Calculated properties

- MgHf3Pt2 (Pmc21, no. 26): r²SCAN calculated SOC-corrected band gap 0.00 eV